Computed values

1. B2 MnNi (Pm3̄m), ε_[001] = +4.5%, uniaxial: BLYP lowest optical phonon at the zone centre (negative if imaginary) 202.6 cm⁻¹
2. H₅NCl₂ (Imm2): vdW-DF3-opt1 (remark: without LO-TO splitting) highest zone-center phonon frequency 3181 cm⁻¹
3. PtHfSe₂Te₂ (Pm): LDA density of states within about 0.2 eV of the Fermi level 0.238 states/eV per atom
4. Ru₄Mo₃W (P6̄m2): MACE-MPA-0 (machine-learned potential) bulk modulus 276 GPa
5. β-beryllia, biaxially strained by +2.4% in the (001) plane: HSE06 theoretical smallest direct gap 8.772 eV [experimental value: unstrained BeO (P63mc): band gap 10.6 eV]
6. Ga₄In₂PAs₅ (Pmm2), ε_[001] = -3.6%, uniaxial: LDA energy relative to the unstrained cell 6.732 meV/atom, uniaxial stress, positive in tension -2.440 GPa
7. Al₄C₂SSe (I4̄): LDA volume 15.4 Å³ per atom
8. Al₂InFe₃ (P4/mmm): LDA (remark: doubtful: it relaxed to a cell whose proportions differ from the given one's by over 8%) formation energy -0.19 eV per atom
9. Nb2Pb (I4/mmm): HSE06 bulk modulus 157 GPa
10. InZrSb₂ (Amm2): PBEsol volume 24.2 Å³ per atom
11. CoGeN₂ (P6₃/mmc): vdW-DF2 volume 11.4 Å³ per atom
12. TiPt2Se5Te (Cm): rVV10 formation energy -0.50 eV per atom